Ag2CuAl (Imm2, orthorhombic) by PBEsol -> atomic volume 14.8 A^3/atom
Cs2LiAlCl6 (Fm-3m, cubic) by vdW-DF-cx -> formation energy from the elements -2.29 eV atom⁻¹
LaTaPO (P4/nmm, tetragonal) by HSE06 -> computed electronic band gap 0.00 eV
Ga4Al3PAs6 (R3m, rhombohedral), under uniaxial strain of +3% in the [0001] direction, other dimensions fixed by LDA -> computed electronic band gap 0.49 eV